Formula; Space group; Case; Theory; Remark; Result
amorphous SiO2 slab bearing 4.1 OH per square nanometer of surface; -; band of the Hf-N stretch of N bonded to two C and Hf (one mode per cell) at the reacting site after the step (O)2Hf(NEtMe)2* + H2O → (O)2Hf(NEtMe)(OH)* + HNEtMe (earlier: Hf(NEtMe)4 binds at O-H and loses NEtMe as HNEtMe, then the grafted group loses NEtMe as HNEtMe to another O-H), 1.5 nm² supercell; rev-vdW-DF2; "one small patch, and a learned potential made the glass; the product may have lower forms"; average length of the bonds undergoing the stretching vibration 2.007 Å
HfO2(001) (monoclinic, hydroxylated, 7.6 bridging OH/nm²); -; "band of the bend of OH bonded to two Hf (the highest in wavenumber of 4 such; one mode per cell) at the reacting site after the step O-H* + HfCl4 → O-HfCl3* + HCl, 1.1 nm² supercell"; rev-vdW-DF2; "such values missed their lab check in r2SCAN+rVV10; the product may have lower forms"; harmonic vibrational wavenumber ν̃ 1203 cm⁻¹
single H atom on free-standing 1L h-BN with a 21.8° 5–7 tilt grain boundary and B–B bonds; -; TS geometry for translocation, relaxed defect not the same on both sides, one termed the upper side; r2SCAN+rVV10; -; "height above the mid-plane of the sheet 0.23 Å; net atomic charge of H from Bader analysis -0.91 e; on-site magnetic moment of H within the PAW radius 0.00 Bohr magnetons; shortest guest–sheet H–B distance 1.20 Å; largest atomic shift in the 2D host lattice 0.23 Å; deformation energy E_def of the sheet 0.69 eV"
NH adsorbed on Ir(100); -; 1.19 nm² surface supercell; r2SCAN+rVV10//rev-vdW-DF2; "the surface itself rearranges; at best metastable in rev-vdW-DF2; a forced packing, past saturation"; E_form per adsorbate (mean, 14.3 nm⁻², reference states NH3(g), H2(g)) 0.58 eV
tantalum nitride TaN; P-62m, #189; W_Ta, lowest of the nonequivalent sites, elemental-reference or zero-vacancy-energy bounds for the rich limits, equilibrium with other compounds disregarded; r2SCAN meta-GGA; "not checked against measurements; may not be converged with the cell's size"; "W impurity formation energy in the Ta-rich limit, referenced to bulk W 2.00 eV; W impurity formation energy in the N-rich limit, referenced to bulk W -0.70 eV"
substitutional Ti on the Al site at the Al3Sc(111)/Ru(0001) coincidence interface; -; one solute atom per 0.87 nm², with Ru strained 2.7% and 2.7% to fit a 3:13 surface-cell match at 16.1° rotation; DFT (PBEsol); "not checked against measurements; an idealized interface, with no sites tried inside the Ru"; lowest segregation energy, referenced to a substitutional site in bulk Al3Sc (negative values favour segregation) -0.58 eV
shorted FeCAP made of (001)-oriented Pca21 Hf0.5Zr0.5O2 and (111)-oriented, titanium-terminated TiN electrodes; -; thickness 8 cation planes, ordered alloy, rock-salt TiN strained to the film's in-plane lattice, abrupt single-domain, P relative to the cubic fluorite reference, Ru in place of the metal of the top interface's first electrode plane, P oriented away from the top interface; PBEsol on r2SCAN+rVV10 geometries; "not checked against measurements; the film became distorted at an interface; the reference film became distorted at an interface"; shift in the top-interface electron SBH from the unmodified interface's 0.36 eV
amorphous In-Ga oxide (In:Ga = 3:1); -; In atom (bonded to 6 O at 2.08 to 2.56 Å), defect-free, quenched sample 6; r2SCAN with semicore states; "such values missed their lab check, which had only other elements; a learned potential made the glass; the sign means little, as η is near 1"; ¹¹⁵In quadrupolar coupling constant C_Q 186 MHz